DFT results

crystal & space group & case & theory & result \\
\hline
Zr2PdAl & P4/mmm & (110) surface, 6.4 Å film & HSE12s & workfunction 3.90 eV \\
W$_4$Ag & I4/m & Cd$_\text{Ag}$, 1 in 5 & r²SCAN & cell length a 7.140 angstrom; unit cell dimension c 3.189 angstrom; average distance from the dopant site to its 14 nearest neighbors 2.974 angstrom; relative change in volume per atom 0.514 % \\